compound  symmetry  case  method  remark  result
Ag16Ga8AlB7O32  I-4  (100) surface  r2SCAN meta-GGA  perhaps lowered by a distortion  γ_surf 1.21 J/m^2
CdZn7P16  Pc  -  r²SCAN+rVV10  -  compression modulus 78 GPa
(001)-oriented CaY2Rh2GeSi2 surface  Cmcm  -  r2SCAN meta-GGA  -  γ_surf 1.10 J/m^2
YFeB2  Pnma  -  r2SCAN meta-GGA  -  highest magnetic moment on any atom 2.03 μB; Js 0.00 T; absolute spin polarisation at the Fermi level 0.00 %; magnetic energy difference ΔE = E_other − EFM (lowest-energy other order) -34 meV per magnetic atom